Cu3BrI2 (space group Cm), Cm ordering | vdW-DF | cell volume per atom: 28.4 Å3/atom